substitutional Hf on one Al site 2.8 Å below the Al-terminated RuAl(100) surface
functional: rev-vdW-DF2
remark: this method missed its lab check on pure metals
substitution energy (Hf taken from solid Hf, Al returned to solid Al): -0.33 eV
segregation energy (from the like site 5.8 Å deep, negative if this site is favored): 0.12 eV

O in place of one Co atom 3.8 Å below the Si-terminated CoSi2(111) surface, O relaxes off the site
functional: rev-vdW-DF2
remark: this method missed its lab check on pure metals; the thin clean slab is slightly more stable with its upper planes slid
substitution energy (O taken from gaseous H2O minus H2, Co returned to ferromagnetic solid Co): 1.95 eV

W_Ni in NiSi2(111) (Si-terminated, site depth 0.7 Å)
functional: RPBE on rescaled rev-vdW-DF2 geometries
remark: the same calculation in rev-vdW-DF2 missed its lab check on pure metals
substitution energy (W taken from solid W, Ni returned to ferromagnetic solid Ni): 2.00 eV
segregation energy (from the like site 3.8 Å deep, negative if this site is favored): -0.25 eV

Mo(110) with one top-layer Mo atom replaced by N, N moves off-site on relaxation
functional: RPBE on rescaled rev-vdW-DF2 geometries
remark: the same calculation in rev-vdW-DF2 missed its lab check on pure metals; metastable, as the impurity lies lower away from the site
substitution energy (N taken from gaseous NH3 minus 3/2 H2, Mo returned to solid Mo): 0.79 eV
segregation energy (from the like site 4.4 Å deep, negative if this site is favored): -1.89 eV

As substituting for one Si atom at a depth of 0.7 Å in Si/Ti-terminated TiSi(210), axes b < c < a
functional: RPBE on rescaled rev-vdW-DF2 geometries
remark: the same calculation in rev-vdW-DF2 missed its lab check on pure metals
substitution energy (As taken from gaseous AsH3 minus 3/2 H2, Si returned to solid Si): -0.59 eV
segregation energy (from the like site 5.0 Å deep, negative if this site is favored): -0.59 eV

B substituting for one Ni atom at a depth of 5.0 Å in Ni/Si-terminated NiSi(010), indices refer to a cell with b < a < c
functional: rev-vdW-DF2
remark: this method missed its lab check on pure metals
substitution energy (B taken from gaseous BH3 minus 3/2 H2, Ni returned to ferromagnetic solid Ni): 1.78 eV

B-doped stepped Ru(10-15) (one substitutional dopant in the top plane)
functional: BEEF-vdW on rescaled rev-vdW-DF2 geometries
remark: the same calculation in rev-vdW-DF2 missed its lab check on pure metals
substitution energy (B taken from gaseous BH3 minus 3/2 H2, Ru returned to solid Ru): -1.04 eV
segregation energy (from the like site 3.9 Å deep, negative if this site is favored): -2.09 eV

Ga substituting for one Ni atom at a depth of 4.2 Å in Al/Ni-terminated NiAl(110)
functional: rev-vdW-DF2
remark: this method missed its lab check on pure metals
substitution energy (Ga taken from gaseous GaH3 minus 3/2 H2, Ni returned to ferromagnetic solid Ni): 0.43 eV

Nb substituting for one Si atom at a depth of 2.5 Å in Si-terminated tetragonal MoSi2(112)
functional: r²SCAN+rVV10 on rescaled rev-vdW-DF2 geometries
remark: the same calculation in rev-vdW-DF2 missed its lab check on pure metals
substitution energy (Nb taken from solid Nb, Si returned to solid Si): 1.34 eV
segregation energy (from the like site 4.4 Å deep, negative if this site is favored): -0.33 eV

substitutional Zn on one Al site 5.4 Å below the Al-terminated Al3Ti(110) surface
functional: BEEF-vdW on rescaled rev-vdW-DF2 geometries
remark: the same calculation in rev-vdW-DF2 missed its lab check on pure metals
substitution energy (Zn taken from solid Zn, Al returned to solid Al): 0.55 eV

W(110) with one W atom 4.4 Å below the surface replaced by S
functional: rev-vdW-DF2
remark: this method missed its lab check on pure metals
substitution energy (S taken from gaseous H2S minus H2, W returned to solid W): 2.08 eV

Ga in place of one Pt atom 1.0 Å below the Si-terminated PtSi(011) surface, axes b < a < c, Ga relaxes off the site
functional: rev-vdW-DF2
remark: this method missed its lab check on pure metals
substitution energy (Ga taken from gaseous GaH3 minus 3/2 H2, Pt returned to solid Pt): -0.20 eV
segregation energy (from the like site 4.0 Å deep, negative if this site is favored): -1.21 eV

θ-CuAl2(001) slab with one H atom substituted at the Cu site 1.0 Å below its Al-terminated surface, H sits at the side of the vacancy, whose formation is included
functional: rev-vdW-DF2
remark: this method missed its lab check on pure metals
substitution energy (H taken from gaseous ½ H2, Cu returned to solid Cu): 1.03 eV
segregation energy (from the like site 3.5 Å deep, negative if this site is favored): -0.43 eV

Si in place of one Ti atom 1.3 Å below the Si-terminated C49-TiSi2(021) surface, axes a < c < b, Si relaxes off the site
functional: RPBE on rescaled rev-vdW-DF2 geometries
remark: the same calculation in rev-vdW-DF2 missed its lab check on pure metals; the real surface would probably be partly covered by its own adatoms
substitution energy (Si taken from solid Si, Ti returned to solid Ti): 2.84 eV

Sn in place of one Nb atom 4.6 Å below the Nb(110) surface
functional: BEEF-vdW on rescaled rev-vdW-DF2 geometries
remark: the same calculation in rev-vdW-DF2 missed its lab check on pure metals
substitution energy (Sn taken from solid α-Sn, Nb returned to solid Nb): -0.59 eV

substitutional Sn on one Si site 1.5 Å below the Si-terminated IrSi(011) surface, indices refer to a cell with b < a < c
functional: RPBE on rescaled rev-vdW-DF2 geometries
remark: the same calculation in rev-vdW-DF2 missed its lab check on pure metals; metastable, as the impurity lies lower away from the site
substitution energy (Sn taken from solid α-Sn, Si returned to solid Si): 1.78 eV

N_Nb in NbSi2(10-12) (Si-terminated, site depth 3.3 Å), N moves off-site on relaxation
functional: r²SCAN+rVV10 on rescaled rev-vdW-DF2 geometries
remark: the same calculation in rev-vdW-DF2 missed its lab check on pure metals
substitution energy (N taken from gaseous NH3 minus 3/2 H2, Nb returned to solid Nb): 4.70 eV
segregation energy (from the like site 4.1 Å deep, negative if this site is favored): -0.69 eV

Ti in place of one N atom 4.8 Å below the N-terminated ε-TaN(10-11) surface, Ti moves off-site on relaxation
functional: BEEF-vdW on rescaled rev-vdW-DF2 geometries
remark: the same calculation in rev-vdW-DF2 missed its lab check on pure metals; metastable, as a structure with a displaced host atom lies over 1 eV lower
substitution energy (Ti taken from solid Ti, N returned to gaseous NH3 minus 3/2 H2): 8.19 eV

In_Al defect in the topmost plane of the Al-terminated (110) surface of Al3Ta
functional: BEEF-vdW on rescaled rev-vdW-DF2 geometries
remark: the same calculation in rev-vdW-DF2 missed its lab check on pure metals
substitution energy (In taken from gaseous InH3 minus 3/2 H2, Al returned to solid Al): -1.83 eV
segregation energy (from the like site 5.3 Å deep, negative if this site is favored): -1.09 eV

As filling a single Ni vacancy 4.4 Å beneath the δ-Ni2Si(100) surface with Ni termination, indices refer to a cell with b < a < c
functional: BEEF-vdW on rescaled rev-vdW-DF2 geometries
remark: the same calculation in rev-vdW-DF2 missed its lab check on pure metals; the clean slab may be magnetic
substitution energy (As taken from gaseous AsH3 minus 3/2 H2, Ni returned to ferromagnetic solid Ni): 2.03 eV

Rh on Ni's site in amorphous Ni60Nb40, mean over sites
functional: DFT-r2SCAN
remark: not checked against measurements; a learned potential made the glass; only 2 sites gave a value
substitution energy (against bulk Rh and bulk Ni): -0.31 eV

single In-for-Rh substitution 0.5 Å deep in Si-terminated RhSi(011) (MnP prototype), c > a > b cell setting, In does not stay on the site when relaxed
functional: rev-vdW-DF2
remark: this method missed its lab check on pure metals
substitution energy (In taken from gaseous InH3 minus 3/2 H2, Rh returned to solid Rh): -0.89 eV

Ag_Ta in TaSi2(10-12) (Si-terminated, site depth 0.8 Å)
functional: BEEF-vdW on rescaled rev-vdW-DF2 geometries
remark: the same calculation in rev-vdW-DF2 missed its lab check on pure metals
substitution energy (Ag taken from solid Ag, Ta returned to solid Ta): 1.90 eV
segregation energy (from the like site 4.2 Å deep, negative if this site is favored): -2.01 eV

Ti(0001) with one Ti atom 2.2 Å below the surface replaced by O, O moves off-site on relaxation
functional: RPBE on rescaled rev-vdW-DF2 geometries
remark: the same calculation in rev-vdW-DF2 missed its lab check on pure metals; magnetic, but relaxed without spin; a whole plane shifted sideways, so it may depend on the slab's size; metastable, as a structure with a displaced host atom lies over 1 eV lower
substitution energy (O taken from gaseous H2O minus H2, Ti returned to solid Ti): -0.60 eV
segregation energy (from the like site 4.5 Å deep, negative if this site is favored): 0.20 eV